Relaxed structures from a DFT study of these cases:
- C on O's site with added H near the interface of amorphous Al2O3 on amorphous In3GaZn2O8
- C on O's site near the interface of amorphous Al2O3 on amorphous In3GaZn2O8

They can include metastable forms and reference structures, such as a clean host or a free molecule. Learned potentials proposed many of the starting structures, and made any amorphous part.

A periodic cell (Al52CGa10HIn30O157Zn20, charge +2, net moment 1 μB), relaxed in r2SCAN:
271
Lattice="11 0 0 0 11 0 0 0 26.1985" pbc="T T T"
O 0.333 10.049 0.221
O 7.526 9.447 0.278
In 8.252 3.481 0.388
In 2.552 3.681 0.664
O 5.535 7.13 0.659
Zn 6.906 0.214 0.795
Zn 3.592 0.289 0.77
O 9.264 5.112 1.049
Ga 5.724 5.231 1.056
In 3.455 7.402 1.117
In 9.392 9.081 1.093
O 5.959 3.16 1.158
O 1.307 7.696 1.187
O 3.846 5.16 1.447
In 0.112 5.978 1.444
Zn 0.045 2.362 1.638
O 9.173 2.204 1.724
O 3.272 9.626 1.752
O 3.289 1.974 1.949
Zn 1.333 9.698 1.954
O 1.059 3.89 2.332
O 5.84 0.082 2.438
O 9.457 7.44 2.409
O 0.855 0.737 2.614
O 8.867 10.486 2.597
Zn 8.48 5.678 2.718
In 5.328 2.091 2.793
O 6.554 5.562 2.755
O 3.95 7.182 3.19
Zn 4.071 5.104 3.436
Ga 2.332 1.487 3.507
Zn 8.881 2.7 3.534
Ga 10.32 0.043 3.567
O 0.229 9.371 3.626
In 4.293 9.409 3.566
O 0.568 6.419 3.674
O 7.17 1.939 3.937
O 9.482 4.461 4.087
Ga 10.204 7.677 4.108
In 7.273 10.663 4.114
O 6.167 8.887 4.193
O 3.511 0.292 4.318
O 4.666 3.452 4.258
Zn 2.327 7.037 4.303
In 0.647 4.334 4.383
In 6.402 6.844 4.497
O 10.069 1.5 4.635
O 2.607 5.206 4.903
O 1.779 2.49 4.982
O 8.539 7.081 5.004
O 2.981 8.629 5.233
Zn 1.223 9.405 5.296
O 8.884 10.153 5.543
In 6.343 2.809 5.628
O 6.837 4.916 5.638
O 10.874 8.019 5.908
O 6.325 0.425 5.951
Zn 4.295 0.427 6.064
In 8.908 4.983 6.067
In 3.2 3.76 6.191
O 5.189 6.891 6.21
In 9.208 1.027 6.488
O 0.107 4.625 6.539
Zn 1.245 1.442 6.606
O 4.586 2.284 6.685
O 8.174 2.924 6.784
In 8.891 8.393 6.789
O 1.231 10.538 6.783
Zn 0.362 6.482 7.042
In 3.921 8.169 7.11
Zn 5.861 5.446 7.25
O 9.356 6.409 7.632
O 10.698 1.71 7.741
O 4.302 10.216 7.655
O 2.203 2.655 7.868
O 1.808 7.665 7.873
O 7.189 8.695 7.94
In 6.443 10.687 7.929
O 4.163 4.696 8.006
Ga 0.98 9.372 8.155
O 8.348 0.493 8.345
In 0.291 3.497 8.627
In 4.128 2.568 8.751
O 10.222 9.2 8.78
In 7.731 2.779 8.871
O 6.796 4.857 8.88
O 5.991 1.616 9.009
Zn 8.602 5.633 9.246
O 4.494 7.824 9.2
O 9.378 3.88 9.642
Zn 2.023 6.736 9.56
O 1.332 4.875 9.714
O 1.805 9.978 9.66
In 9.641 0.198 9.939
In 6.637 8.098 9.856
In 3.88 9.866 9.851
Zn 1.585 0.851 10.044
In 4.821 5.359 9.951
O 6.006 10.101 10.155
O 3.472 1.02 10.252
O 8.563 7.227 10.401
Ga 10.167 8.178 10.389
O 0.022 1.643 10.52
O 4.527 3.445 10.645
Zn 6.424 0.884 10.825
O 8.178 1.579 10.802
O 0.605 7.247 10.9
O 3.209 6.23 11.141
O 6.076 6.506 11.18
O 9.825 9.667 11.487
Ga 3.916 2.111 11.694
In 9.37 2.956 11.746
In 1.306 5.394 11.802
O 3.706 9.551 12.008
Zn 7.926 6.413 12.148
In 4.508 7.446 12.289
O 0.027 3.875 12.443
O 5.399 1.25 12.542
O 8.077 4.535 12.526
O 6.188 8.601 12.747
Zn 5.34 10.298 12.947
O 2.751 3.963 13.123
C 2.763 2.624 13.185
Ga 9.874 9.091 13.249
O 10.059 1.437 13.294
Ga 0.862 1.621 13.544
O 8.686 7.664 13.453
In 2.375 9.33 13.577
O 0.524 8.458 13.821
O 0.819 5.737 13.943
O 5.667 3.893 14.045
O 3.395 7.444 13.989
H 3.137 2.242 14.15
Ga 5.941 2.049 14.206
Al 7.555 4.251 14.196
Al 10.922 4.267 14.163
O 1.518 0.093 14.352
O 7.713 2.451 14.439
Zn 3.956 4.652 14.467
In 7.135 8.591 14.594
O 6.287 10.599 14.647
O 9.361 9.998 14.805
O 0.798 2.928 14.856
O 9.387 4.559 14.95
Al 0.661 7.114 14.964
In 9.167 1.141 15.227
O 7.228 5.729 15.294
O 3.028 9.393 15.624
O 5.203 1.652 15.896
Al 8.914 5.982 15.935
O 10.133 7.281 15.877
Al 3.616 7.67 15.859
O 5.609 7.75 15.934
O 4.053 5.835 15.972
O 1.883 6.898 16.18
Al 1.838 10.589 16.154
Al 6.103 0.142 16.311
O 2.982 3.596 16.279
Al 9.742 9.015 16.29
Al 5.781 5.934 16.416
Al 1.174 2.684 16.606
O 8.041 8.573 16.607
Al 2.31 5.232 16.724
O 7.789 0.47 16.772
O 2.052 1.18 16.816
O 10.341 2.084 16.774
O 0.293 9.79 16.84
Al 4.505 2.936 16.965
O 0.59 4.384 17.054
O 5.729 4.229 17.192
O 5.452 9.903 17.377
Al 9.732 3.609 17.464
O 8.835 5.176 17.499
Al 6.515 8.35 17.491
O 3.814 7.803 17.848
O 8.005 2.916 17.883
O 6.612 6.475 17.959
Al 7.232 4.486 18.133
O 2.584 10.301 18.16
Al 7.891 1.251 18.359
O 4.183 2.071 18.437
Al 4.067 9.448 18.364
O 2.508 5.351 18.465
Al 0.819 9.674 18.605
Al 2.519 1.15 18.69
O 1.395 2.614 18.724
Al 2.68 7.014 18.957
Al 1.065 4.424 19.114
O 1.298 8.058 19.127
O 6.435 0.639 19.162
O 10.183 3.54 19.227
O 6.787 8.611 19.243
O 10.124 9.148 19.206
O 9.306 0.91 19.369
O 0.79 0.25 19.52
Al 10.861 1.877 19.528
O 10.995 5.809 19.454
Al 7.18 6.878 19.702
O 7.472 4.818 19.875
Al 10.639 7.503 19.901
Al 5.048 1.605 19.961
Al 9.397 5.106 20.001
O 8.891 6.883 20.052
O 4.495 9.414 20.147
Al 6.345 10.051 20.308
Al 9.446 10.372 20.253
O 3.327 0.934 20.379
O 3.384 6.833 20.556
O 1.802 4.334 20.895
O 5.89 6.455 20.874
O 5.885 2.9 20.951
O 7.945 10.246 21.076
O 0.433 1.927 21.253
Al 6.095 4.7 21.333
Al 4.778 7.819 21.313
O 5.539 0.433 21.389
Al 0.934 0.212 21.454
O 2.069 9.858 21.546
Al 3.768 10.552 21.479
Al 2.902 5.531 21.643
O 0.131 7.476 21.616
O 9.803 4.671 21.658
O 10.399 10.408 21.716
O 6.118 8.848 21.973
Al 1.342 3.118 22.099
O 4.323 4.614 22.209
Al 6.465 1.75 22.292
Al 1.677 8.181 22.399
Al 0.073 5.79 22.546
O 3.585 8.267 22.616
O 8.134 2.297 22.697
Al 7.528 9.59 22.661
O 7.149 4.873 22.837
O 1.843 6.32 22.812
O 2.739 2.431 23.005
Al 8.785 4.095 22.997
O 0.608 4.057 23.349
O 3.956 10.93 23.294
O 0.987 0.439 23.427
Al 10.419 9.992 23.418
Al 4.104 3.435 23.526
O 8.944 8.896 23.466
O 7.009 0.083 23.594
O 5.555 2.422 23.688
O 9.788 5.904 23.793
Al 2.623 0.875 23.885
O 0.717 8.818 23.872
O 4.951 6.402 24.136
Al 8.47 1.438 24.247
Al 4.087 7.874 24.24
Al 6.512 5.749 24.261
Al 9.194 7.386 24.436
Al 5.377 10.772 24.351
O 9.798 0.299 24.564
O 9.312 3.36 24.615
O 5.329 9.073 24.842
O 7.503 7.108 24.868
Al 0.043 3.829 24.981
O 3.971 3.372 25.312
Al 0.498 0.584 25.358
O 2.762 8.01 25.374
O 2.321 0.602 25.562
Al 5.65 2.568 25.593
O 6.571 4.582 25.595
Al 0.974 8.389 25.637
O 7.423 1.76 25.66
O 5.152 0.742 25.829
O 10.22 7.763 25.813
O 0.426 2.303 25.878
Al 6.491 8.19 25.858
O 1.006 4.909 26.006

A periodic cell (Al52CGa10HIn30O157Zn20, charge +5), relaxed in r2SCAN:
271
Lattice="11 0 0 0 11 0 0 0 26.1985" pbc="T T T"
O 7.586 9.459 0.337
O 0.363 10.096 0.266
In 8.301 3.489 0.386
In 2.606 3.844 0.583
O 5.633 7.194 0.659
Zn 6.834 0.183 0.791
Zn 3.542 0.402 0.759
Ga 5.845 5.312 1.021
O 6.048 3.21 1.143
O 9.172 5.212 1.061
In 0.025 6.112 1.1
In 3.55 7.474 1.092
O 1.401 7.719 1.202
In 9.451 9.147 1.172
O 3.95 5.254 1.394
Zn 0.086 2.568 1.569
O 3.303 9.729 1.749
O 9.242 2.311 1.813
O 3.345 2.115 1.917
Zn 1.376 9.677 1.98
O 1.062 4.188 2.192
O 5.84 0.125 2.517
O 9.778 7.495 2.494
O 0.862 0.952 2.568
O 8.977 10.496 2.748
In 5.431 2.175 2.767
O 6.626 5.636 2.768
Zn 8.592 5.823 2.809
O 4.082 7.321 3.171
Zn 4.245 5.184 3.343
Ga 2.345 1.694 3.43
In 4.471 9.537 3.467
Ga 10.446 0.212 3.571
Zn 9.005 2.749 3.651
O 0.403 9.553 3.752
O 7.269 1.975 3.934
O 9.626 4.535 4.132
O 4.739 3.495 4.216
In 0.765 4.569 4.225
O 6.277 8.967 4.238
In 7.362 10.754 4.21
Ga 10.299 7.947 4.277
O 3.25 0.334 4.355
O 0.693 6.698 4.441
Zn 2.584 7.243 4.42
In 6.423 6.914 4.513
O 2.778 5.338 4.738
O 10.167 1.515 4.832
O 1.785 2.751 4.867
O 8.61 7.179 4.936
Zn 1.766 10.049 5.1
O 3.25 8.859 5.27
In 6.417 2.822 5.625
O 6.849 4.905 5.604
O 8.707 10.243 5.809
O 6.223 0.532 5.937
Zn 4.251 0.543 6.002
In 3.367 3.966 6.061
In 8.922 5.086 6.051
O 10.718 8.314 6.22
O 5.25 6.944 6.285
Zn 1.169 1.746 6.461
O 4.562 2.379 6.62
Zn 0.729 6.66 6.555
In 9.396 0.964 6.735
O 0.99 10.81 6.657
O 8.279 2.887 6.797
O 10.985 4.913 6.813
In 8.648 8.415 6.893
In 4.132 8.401 7.161
Zn 6.109 5.558 7.307
O 8.346 6.426 7.548
O 2.132 3.074 7.641
O 1.955 7.753 7.654
Ga 0.643 9.261 7.696
O 4.219 10.524 7.757
O 6.803 8.899 7.908
O 4.227 4.767 7.966
In 6.396 10.937 7.96
O 10.862 1.808 8.067
O 8.328 0.657 8.582
In 3.972 2.593 8.608
In 0.344 3.808 8.605
O 9.975 9.066 8.618
In 7.722 2.781 8.827
O 6.73 4.661 9.023
O 5.796 1.677 9.076
Zn 0.893 0.727 9.314
Zn 8.399 5.727 9.299
O 4.241 8.266 9.335
O 1.466 9.876 9.345
O 9.451 4.082 9.623
Zn 2.259 7.455 9.553
In 3.468 10.247 9.813
In 4.795 5.278 9.89
In 6.539 8.31 9.862
O 2.742 1.323 10.033
Ga 10.065 8.22 10.241
O 0.477 7.056 10.432
O 8.438 7.297 10.428
In 8.608 0.108 10.639
O 1.367 3.914 10.564
O 6.662 10.255 10.607
O 4.391 3.398 10.676
O 10.686 1.105 10.903
O 7.783 2.086 10.923
O 5.903 6.62 10.936
O 3.08 6.253 10.967
Zn 5.803 1.967 11.053
Ga 2.737 2.807 11.217
O 9.765 9.529 11.536
In 8.885 3.627 11.635
In 1.214 5.712 11.819
O 3.695 9.597 11.836
H 0.33 3.502 11.856
In 4.4 7.505 12.125
C 10.788 1.105 12.194
Zn 7.621 6.777 12.218
O 10.7 3.836 12.539
Zn 5.716 10.282 12.508
O 7.634 4.869 12.578
O 5.311 1.134 12.655
O 9.727 0.896 12.841
O 6.183 8.403 12.75
O 2.595 2.809 13.033
Ga 9.903 9.009 13.316
Ga 1.302 1.524 13.508
O 8.663 7.674 13.588
O 0.6 8.317 13.644
In 2.495 9.359 13.577
O 3.354 7.463 13.848
O 0.915 5.584 13.853
O 5.656 3.662 14.1
Ga 6.029 1.804 14.201
Al 7.443 4.226 14.241
O 1.639 0.007 14.416
O 7.828 2.393 14.353
Zn 3.804 3.857 14.362
Al 10.984 4.168 14.501
In 7.05 8.534 14.647
O 6.439 10.559 14.6
O 0.354 2.429 14.761
O 9.31 4.597 14.774
Al 0.698 7.032 14.886
O 9.53 10.005 14.864
In 9.211 1.085 15.277
O 7.159 5.648 15.336
O 3.111 9.323 15.634
O 4 5.688 15.718
O 10.171 7.187 15.825
Al 3.623 7.575 15.759
O 5.284 1.52 15.942
Al 8.88 5.917 15.897
O 5.569 7.641 15.917
O 3.015 3.389 16.13
O 1.922 6.883 16.088
O 0.713 4.391 16.229
Al 1.902 10.475 16.226
Al 6.166 0.013 16.292
Al 5.664 5.816 16.343
Al 9.774 8.915 16.31
Al 2.379 5.152 16.483
Al 1.024 2.594 16.558
O 8.058 8.445 16.602
O 7.83 0.382 16.811
O 1.907 1.106 16.856
O 10.219 2.102 16.903
O 0.335 9.667 16.853
Al 4.51 2.786 16.952
O 5.591 4.18 17.209
O 5.498 9.778 17.34
O 8.744 5.018 17.431
Al 6.515 8.214 17.497
Al 9.341 3.388 17.653
O 3.844 7.698 17.807
O 7.701 2.804 17.991
O 6.559 6.368 17.957
O 2.605 10.225 18.132
Al 7.066 4.491 18.161
O 2.45 5.262 18.27
Al 4.09 9.351 18.315
Al 7.781 1.115 18.42
O 4.09 1.998 18.448
O 1.266 2.702 18.601
Al 0.832 9.588 18.609
Al 2.441 1.09 18.678
Al 2.694 6.91 18.87
O 1.3 7.941 19.078
O 6.328 0.506 19.179
O 6.795 8.518 19.246
O 10.158 9.079 19.23
O 9.948 3.424 19.3
Al 1.257 4.391 19.261
O 0.801 0.253 19.431
O 9.257 0.818 19.358
Al 10.783 1.839 19.494
O 0.041 5.64 19.49
Al 7.188 6.799 19.711
O 7.433 4.78 19.895
Al 10.671 7.4 19.874
Al 4.969 1.524 19.976
Al 9.386 5.017 20.043
O 8.928 6.788 19.954
O 4.482 9.342 20.12
Al 6.318 9.955 20.324
Al 9.424 10.288 20.253
O 3.246 0.869 20.409
O 3.401 6.728 20.482
O 5.843 2.831 20.943
O 1.98 4.239 20.895
O 5.897 6.408 20.891
O 7.925 10.192 21.081
O 0.47 1.921 21.176
Al 6.08 4.649 21.335
Al 4.778 7.767 21.263
Al 0.959 0.197 21.385
O 5.486 0.362 21.414
O 2.03 9.789 21.5
Al 3.74 10.454 21.49
O 0.125 7.417 21.598
O 9.739 4.696 21.736
Al 2.969 5.513 21.679
O 10.409 10.421 21.679
O 6.117 8.796 21.961
Al 1.411 3.045 22.082
Al 6.433 1.679 22.261
O 4.372 4.591 22.256
Al 1.662 8.144 22.38
Al 0.094 5.769 22.572
O 3.592 8.246 22.561
O 8.118 2.188 22.67
Al 7.532 9.529 22.67
O 7.141 4.806 22.831
O 1.873 6.303 22.788
Al 8.701 3.916 22.934
O 2.782 2.383 23.008
O 0.647 4.027 23.256
O 3.921 10.857 23.323
O 0.974 0.431 23.38
Al 10.47 10.034 23.39
Al 4.143 3.381 23.527
O 8.995 8.908 23.465
O 7.025 0.037 23.61
O 5.573 2.336 23.698
Al 2.6 0.835 23.872
O 0.731 8.817 23.87
O 10.04 5.957 23.963
O 5.013 6.458 24.131
Al 8.402 1.313 24.239
Al 6.56 5.765 24.23
Al 4.143 7.926 24.2
Al 9.295 7.419 24.45
Al 5.369 10.801 24.353
O 9.81 0.293 24.576
O 9.282 3.408 24.571
O 7.585 7.12 24.828
O 5.403 9.1 24.825
Al 0.008 3.919 24.866
O 4.03 3.393 25.305
Al 0.463 0.657 25.386
O 2.83 8.099 25.361
O 2.279 0.664 25.555
Al 5.698 2.592 25.599
O 6.613 4.604 25.568
Al 1.05 8.475 25.633
O 7.452 1.745 25.685
O 0.376 2.394 25.828
Al 6.58 8.213 25.819
O 5.162 0.754 25.86
O 1.052 4.971 25.851
O 10.279 7.804 25.888

A periodic cell (Al52CGa10HIn30O157Zn20, charge +5), relaxed in r2SCAN:
271
Lattice="11 0 0 0 11 0 0 0 26.1985" pbc="T T T"
O 7.571 9.458 0.34
O 0.357 10.11 0.261
In 8.313 3.492 0.367
In 2.597 3.85 0.584
O 5.63 7.186 0.673
Zn 6.819 0.181 0.792
Zn 3.542 0.403 0.75
Ga 5.836 5.304 1.033
O 9.173 5.221 1.051
In 0.031 6.116 1.131
In 3.542 7.474 1.099
O 6.048 3.214 1.15
O 1.391 7.734 1.218
In 9.44 9.155 1.171
O 3.942 5.251 1.408
Zn 0.084 2.603 1.559
O 9.243 2.319 1.816
O 3.295 9.739 1.751
O 3.345 2.119 1.911
Zn 1.367 9.696 1.972
O 1.035 4.224 2.211
O 5.828 0.134 2.521
O 0.846 0.958 2.536
O 9.739 7.506 2.509
O 8.956 10.513 2.738
In 5.426 2.18 2.768
O 6.611 5.636 2.79
Zn 8.569 5.822 2.787
O 4.054 7.327 3.178
Ga 2.337 1.666 3.401
Zn 4.22 5.193 3.358
Ga 10.429 0.235 3.542
In 4.436 9.537 3.485
Zn 8.996 2.771 3.642
O 0.382 9.578 3.746
O 7.275 1.979 3.946
O 9.574 4.559 4.131
O 4.746 3.501 4.224
O 6.255 8.966 4.22
In 7.338 10.749 4.196
In 0.727 4.579 4.262
Ga 10.284 7.969 4.277
O 3.225 0.32 4.364
O 0.666 6.712 4.431
Zn 2.553 7.231 4.424
In 6.42 6.93 4.529
O 10.203 1.518 4.845
O 1.77 2.736 4.81
O 2.767 5.329 4.756
O 8.593 7.225 4.989
Zn 1.714 10.018 5.128
O 3.212 8.841 5.285
In 6.41 2.853 5.611
O 6.844 4.963 5.659
O 8.694 10.258 5.796
O 6.197 0.513 5.92
Zn 4.222 0.548 6.014
In 3.289 3.881 6.034
In 8.924 5.114 6.068
O 10.767 8.383 6.208
O 5.238 6.991 6.304
Zn 1.075 1.707 6.353
O 4.597 2.392 6.631
O 0.094 4.829 6.647
Zn 0.654 6.671 6.573
In 9.307 1.003 6.709
O 8.245 2.918 6.79
O 1.135 10.793 6.766
In 8.675 8.436 6.901
In 4.056 8.394 7.183
Zn 5.842 5.463 7.26
O 2.12 2.925 7.577
O 8.898 6.466 7.634
O 1.915 7.726 7.722
Ga 0.653 9.256 7.75
O 4.204 10.509 7.78
In 6.37 10.919 7.931
O 10.803 1.799 8
O 4.086 4.754 7.991
O 6.846 8.886 7.954
In 0.34 3.795 8.511
O 8.281 0.674 8.557
In 3.947 2.544 8.61
O 9.963 9.089 8.638
In 7.687 2.813 8.833
O 6.659 4.705 8.919
O 5.793 1.649 9.095
Zn 0.94 0.761 9.171
Zn 8.312 5.705 9.252
O 4.223 8.242 9.349
O 1.389 9.867 9.46
O 9.436 4.077 9.558
Zn 2.22 7.295 9.592
In 3.418 10.199 9.846
In 4.706 5.248 9.918
In 6.475 8.304 9.896
O 2.732 1.275 10.013
Ga 10.021 7.981 10.082
O 1.482 3.906 10.307
O 0.416 6.863 10.381
O 8.365 7.275 10.424
In 8.602 0.19 10.597
O 4.376 3.349 10.674
O 6.792 10.196 10.732
O 10.707 1.025 10.841
O 7.811 2.166 10.92
O 5.849 6.579 10.93
O 3.015 6.189 11.038
Zn 5.822 1.994 11.081
Ga 2.677 2.783 11.17
H 10.931 9.793 11.207
O 10.072 9.405 11.469
In 9.069 3.638 11.628
In 1.074 5.416 11.778
O 3.743 9.577 11.851
C 10.772 1.079 12.136
Zn 7.575 6.74 12.223
In 4.353 7.441 12.167
O 7.711 4.848 12.542
O 10.813 3.837 12.574
Zn 5.775 10.244 12.572
O 9.7 0.79 12.743
O 5.365 1.115 12.667
O 6.165 8.308 12.769
O 2.58 2.806 12.992
Ga 9.993 8.994 13.401
Ga 1.242 1.579 13.478
O 8.685 7.755 13.482
In 2.582 9.422 13.622
O 0.683 8.376 13.701
O 0.953 5.61 13.868
O 3.386 7.519 13.921
O 5.679 3.706 14.072
Ga 6.048 1.858 14.187
Al 7.495 4.253 14.216
Zn 3.812 3.853 14.325
O 1.656 0.064 14.397
O 7.848 2.405 14.355
Al 10.967 4.177 14.426
In 7.068 8.47 14.65
O 6.45 10.484 14.592
O 0.255 2.392 14.77
O 9.308 4.605 14.815
Al 0.751 7.038 14.888
O 9.56 10.033 14.886
In 9.233 1.119 15.296
O 7.181 5.704 15.307
O 4.012 5.713 15.734
O 3.124 9.368 15.684
O 10.181 7.214 15.789
Al 3.631 7.6 15.805
O 5.309 1.52 15.911
Al 8.902 5.93 15.922
O 5.579 7.657 15.946
O 3.054 3.397 16.09
O 1.931 6.898 16.133
O 0.733 4.375 16.199
Al 1.892 10.513 16.226
Al 6.18 0 16.26
Al 5.68 5.828 16.332
Al 9.788 8.93 16.334
Al 2.394 5.148 16.469
Al 0.982 2.601 16.559
O 8.076 8.439 16.612
O 7.834 0.393 16.802
O 1.897 1.137 16.861
Al 4.532 2.791 16.924
O 0.343 9.693 16.869
O 10.214 2.107 16.961
O 5.62 4.184 17.18
O 5.512 9.8 17.351
O 8.744 5.036 17.453
Al 6.519 8.228 17.507
Al 9.333 3.405 17.681
O 3.85 7.728 17.82
O 7.696 2.816 18.008
O 6.56 6.374 17.966
Al 7.062 4.506 18.173
O 2.606 10.26 18.152
O 2.457 5.266 18.265
Al 4.093 9.385 18.316
Al 7.781 1.122 18.416
O 4.103 2.013 18.427
O 1.263 2.717 18.618
Al 0.843 9.609 18.622
Al 2.443 1.12 18.68
Al 2.692 6.921 18.859
O 1.302 7.956 19.083
O 6.335 0.518 19.191
O 10.16 9.092 19.231
O 9.937 3.438 19.327
Al 1.267 4.406 19.264
O 6.798 8.531 19.256
O 0.797 0.27 19.447
O 9.25 0.826 19.368
Al 10.777 1.853 19.5
O 0.045 5.651 19.5
Al 7.19 6.811 19.719
O 7.43 4.797 19.908
Al 10.675 7.414 19.878
Al 4.975 1.543 19.962
O 8.931 6.802 19.963
Al 9.387 5.033 20.06
O 4.483 9.367 20.126
Al 6.32 9.97 20.332
Al 9.422 10.297 20.258
O 3.258 0.902 20.403
O 3.4 6.742 20.475
O 5.839 2.854 20.934
O 1.986 4.25 20.897
O 5.894 6.427 20.899
O 7.927 10.194 21.092
O 0.462 1.935 21.189
Al 6.075 4.67 21.338
Al 4.77 7.786 21.259
Al 0.948 0.211 21.396
O 5.488 0.383 21.423
O 2.035 9.816 21.51
Al 3.742 10.488 21.486
O 0.127 7.433 21.602
Al 2.971 5.529 21.676
O 10.406 10.424 21.689
O 9.728 4.718 21.758
O 6.108 8.808 21.969
Al 1.412 3.059 22.084
Al 6.417 1.713 22.252
O 4.37 4.605 22.259
Al 1.665 8.159 22.383
Al 0.102 5.785 22.576
O 3.588 8.246 22.567
O 8.107 2.179 22.686
Al 7.533 9.518 22.674
O 7.134 4.807 22.835
O 1.878 6.317 22.786
Al 8.69 3.907 22.937
O 2.782 2.391 23.009
O 0.658 4.048 23.256
O 3.916 10.867 23.326
O 0.965 0.442 23.395
Al 10.468 10.033 23.399
Al 4.137 3.396 23.532
O 8.996 8.902 23.471
O 7.023 0.011 23.635
O 5.57 2.351 23.698
Al 2.595 0.847 23.878
O 0.733 8.824 23.876
O 10.089 5.978 23.995
Al 8.361 1.259 24.235
Al 6.555 5.761 24.237
O 5.007 6.454 24.152
Al 4.13 7.917 24.206
Al 5.36 10.789 24.357
Al 9.297 7.419 24.466
O 9.799 0.291 24.58
O 9.278 3.467 24.576
O 7.584 7.115 24.834
O 5.385 9.092 24.839
Al -0.001 3.977 24.86
O 4.028 3.402 25.309
Al 0.453 0.682 25.381
O 2.82 8.094 25.372
O 2.272 0.692 25.561
Al 5.698 2.604 25.599
O 6.605 4.598 25.573
Al 1.041 8.481 25.64
O 7.45 1.748 25.685
O 0.361 2.426 25.819
Al 6.569 8.205 25.824
O 5.16 0.758 25.856
O 1.063 4.995 25.864
O 10.272 7.816 25.905
